According to HISS, Ti₃Si (space group Pmmn) has a mean density of states in a window of roughly ±0.2 eV centred on EF of 0.462 states/eV per atom. At the HSE12s level, TaNiAs (space group P63/mmc) shows a mean density of states in a window of roughly ±0.2 eV centred on EF of 0.254 states/eV per atom. According to HSE, MgScAu₂ (space group P6₃/mmc) has a mean density of states in a window of roughly ±0.2 eV centred on EF of 0.508 states/eV per atom. According to r²SCAN, phi-AgIn2 (space group I4/mcm) (at 2 GPa) has a mean density of states in a window of roughly ±0.2 eV centred on EF of 0.370 states/eV per atom. At the HSE level, HfTa₂CN₂ (space group Immm) shows a mean density of states in a window of roughly ±0.2 eV centred on EF of 0.225 states/eV per atom. According to GGA-PBEsol, LaLuP₂ (space group R-3m) has a mean density of states in a window of roughly ±0.2 eV centred on EF of 0.133 states/eV per atom. According to vdW-DF, Ag₂Cu₃Al₂ (space group C2/m) (-3% strain along [001], no Poisson relaxation) has a mean density of states in a window of roughly ±0.2 eV centred on EF of 0.268 states/eV per atom, an energy relative to the unstrained structure of 6.160 meV/atom and a uniaxial stress (+ tensile, − compressive) of -4.269 GPa. According to HISS+SOC, TiMoAu (space group P4/nmm) has a mean density of states in a window of roughly ±0.2 eV centred on EF of 0.344 states/eV per atom. At the LDA level, CaLaPd2Sb2 (space group P-3m1) (on the lattice of BaLaPd2Sb2) shows a mean density of states in a window of roughly ±0.2 eV centred on EF of 0.305 states/eV per atom. According to r2SCAN+rVV10, Pd₅Li (space group Cmmm) has a mean density of states in a window of roughly ±0.2 eV centred on EF of 1.072 states/eV per atom. According to r2SCAN+SOC, SrCuPb (space group I41md) (on the lattice of SrCuGe) has a mean density of states in a window of roughly ±0.2 eV centred on EF of 0.408 states/eV per atom. According to TPSS, RuAu3 (space group Cmmm) has a mean density of states in a window of roughly ±0.2 eV centred on EF of 0.725 states/eV per atom and an average electron speed at the Fermi level of 3.789 10⁵ m/s.